Formula	Symmetry	Method	Result	lab value
Y4CoNi3 intermetallic	Pmm2	DFT (r2SCAN)	maximum sphere-projected spin moment 1.52 μ_B	-
potassium iron fluoride (KFeF3)	Cmmm	r2SCAN+U	maximum sphere-projected spin moment 3.46 μ_B	KFeF3 (perovskite, Pm-3m): ordered moment 4.4 μB (for Fe, neutron diffraction)
RbK2HgF6	P21/c	DFT (r2SCAN)	maximum sphere-projected spin moment 0.34 μ_B; min E(other magnetic orders) − min E(altermagnetic orders) -0.7 meV per magnetic atom	-
B19 TiPt	-	DFT (r2SCAN)	maximum sphere-projected spin moment 0.33 μ_B	-